First-principles data

formula; space group; theory; theoretical minimum direct band gap [eV]; theoretical band gap with SOC [eV]
LiTiRhGe; F-43m; HSE06; 2.27; 1.86